Computed values

Formula  Symmetry  Theory  Result
NaLa₂TlS₄  P2/m, #10  PET-OMat-S (machine-learned potential)  lowest zone-center optical phonon frequency (negative if imaginary) 44.44 1/cm
Nb₂PdTe₄  C2/m, #12  r2SCAN  lowest zone-center optical phonon frequency (negative if imaginary) 48.16 1/cm
AgCu2  Cmcm  HSE06  lowest zone-center optical phonon frequency (negative if imaginary) 58.75 1/cm
BaCu₂O₃  Cmmm, #65  SevenNet-0 (machine-learned potential)  lowest zone-center optical phonon frequency (negative if imaginary) 104.1 1/cm
CsSrH₃  Pm3̄m, #221  r2SCAN  lowest zone-center optical phonon frequency (negative if imaginary) 68.82 1/cm
MgMoN₂  P6₃mc, #186  PET-OMAD-S (machine-learned potential)  lowest zone-center optical phonon frequency (negative if imaginary) -82.10 1/cm
YAuO2  P63/mmc  PBEsol  lowest zone-center optical phonon frequency (negative if imaginary) 23.70 1/cm; mean electronic dielectric constant ε∞ 5.694; n_avg (long-wavelength limit, mean over directions) 2.386; birefringence n∥ − n⊥ relative to the optic axis -0.136
Cd₃MgSSe₃  P3m1, #156  r2SCAN  lowest zone-center optical phonon frequency (negative if imaginary) 29.42 1/cm